Calculated properties

[r2SCAN ΔSCF on r2SCAN+rVV10 geometries] Mo(110) (clean surface), surface Mo atom (bonded to 10 Mo, and to 3 C of the adsorbate; level with the adsorbate-free surface's top heavy atom) beside intact adsorbed RuCp2, adsorbed at a surface density of 0.89 × 10¹⁴ per cm² (remark: its lab check passed, but had no case like this; partly dissociated, with a bond stretched by over 18%): EB(Mo 3d5/2) (EF = 0, calibrated to one experimental line) = 227.70 eV, molybdenum 3d5/2 core-electron binding energy shift (ΔCEBE) from the same level in the substrate = -0.20 eV, initial-state contribution to the Mo 3d5/2 core-level shift relative to the substrate peak = -0.15 eV, ΔBE_final(Mo 3d5/2) vs. substrate peak = -0.05 eV